TlScF4 (P4/mmm, no. 123) by PET-MAD-S 1.6 (machine-learned potential) → volume 17.8 Å³ per atom